First-principles data

formula & symmetry & system & functional & remark & result \\
\hline
Cu3Au-type TiZn3 & - & - & WC & - & D(E) averaged from about 0.2 eV below to about 0.2 eV above E_F 0.777 states/eV per atom; avg. Fermi velocity v_F 3.673 10⁵ m/s; Hill shear modulus 50.25 GPa; Young's modulus E in the Hill approximation 131.9 GPa; elastic constant C11 147.4 GPa; elastic constant C12 102.2 GPa \\
CaZn2P2 & No. 164 & (0001) biaxial strain, ε_∥ = +2%, ε_⊥ = 0 & PBEsol+D3(BJ) & - & electron effective mass m* 0.32 m_e \\
TiIrCoAl & No. 47 & - & PBEsol & - & D(E) averaged from about 0.2 eV below to about 0.2 eV above E_F 0.526 states/eV per atom; avg. Fermi velocity v_F 3.050 10⁵ m/s; spin polarization near E_F 36.48 %; maximum local spin moment 0.823 μB; direction-averaged ω_p 3.611 eV; direction-averaged ρλ 15.13 10⁻¹⁶ Ω m² \\
In2GaAlAs4 & No. 6 & -3% isotropic strain within the (100) plane & SevenNet-l3i5 (machine-learned potential) & - & mean atomic volume 25.6 Å³/atom \\
Ge2PBr & - & nanosheet, +2.4% uniaxial strain along the shortest lattice vector, other dimensions fixed & HSE06@PBE & - & ionisation energy 5.77 eV \\
Fe3Co5 & No. 25 & +1.6% isotropic strain within the (010) plane & r²SCAN & - & D(E) averaged from about 0.2 eV below to about 0.2 eV above E_F 1.000 states/eV per atom; spin polarization near E_F -75.13 %; maximum local spin moment 2.710 μB \\
SnGe3S4 & No. 6 & -1% [100] uniaxial strain & optB88-vdW & - & mean atomic volume 23.1 Å³/atom \\
GeSb2Se2Te2 & - & nanosheet & r²SCAN & doubtful: the k-points may have missed a band edge, or a crossing of bands & electron affinity (EA) 3.92 eV \\